Computed values

Crystal	Symmetry	System	Theory	Formation enthalpy [eV/atom]
Mn2CrTi2N5	Cm	-	r2SCAN+rVV10	-1.2
ZrNiBe2	P21/m	no spin	DFT-r2SCAN	-0.3
intermetallic LaRh3Zn2	P6/mmm	-	DFT-r2SCAN	-0.6
Sr4Ta2O9	P-3m1	-	DFT-r2SCAN	-3.2